compound	method	remark	result
a single Ru adatom on Cu(111) with Zr in a quarter of its top layer	RPBE	not checked against measurements; the adatom is metastable, as it's lower once it enters or rearranges the surface; the added element's arrangement is assumed	hopping diffusion barrier E_hop along the lowest-barrier direction 0.257 eV; E_a (exchange mechanism, adatom with surface atom) 0.463 eV
Mg/Co(0001) (single adatom)	RPBE	the same calculation in r2SCAN+rVV10 missed its lab check on barriers	hopping diffusion barrier E_hop along the lowest-barrier direction 0.030 eV
isolated Ir adatom on Ru(0001) under 3% biaxial tensile strain	r2SCAN+rVV10	not checked against measurements	hopping diffusion barrier E_hop along the lowest-barrier direction 0.653 eV
single Ir adatom on a pseudomorphic Rh bilayer on Ir(111)	PBEsol	not checked against measurements; functionals disagree on its spin; the added element's arrangement is assumed	hopping diffusion barrier E_hop along the lowest-barrier direction 0.375 eV
isolated W adatom on W(110) with 0.25 ML of Cu substituted into the surface layer	RPBE	not checked against measurements; the added element's arrangement is assumed	hopping diffusion barrier E_hop along the lowest-barrier direction 1.286 eV; E_a (exchange mechanism, adatom with surface atom) 0.946 eV
a single Rh adatom on Rh(111) with Sn in a quarter of its top layer	r2SCAN+rVV10	not checked against measurements; the slab's magnetism may be an artefact; the added element's arrangement is assumed	hopping diffusion barrier E_hop along the lowest-barrier direction 0.289 eV
single W adatom on clean α-Al2O3(0001)	PBEsol	the same calculation in r2SCAN+rVV10 missed its lab check on barriers; assumes that the spin changes freely along the path	hopping diffusion barrier E_hop along the lowest-barrier direction 1.035 eV
N/Mo(110) (single adatom)	r2SCAN+rVV10	this method missed its lab check on barriers	hopping diffusion barrier E_hop along the lowest-barrier direction 0.794 eV